DFT results

We ran HSE06 on trigonal Mg-Sc-Ir-Ga compound MgScIr2Ga2 (11-20) (P-3m1) (film thickness 4.3 Å) (remark: doubtful) and found that its work function is 4.10 eV.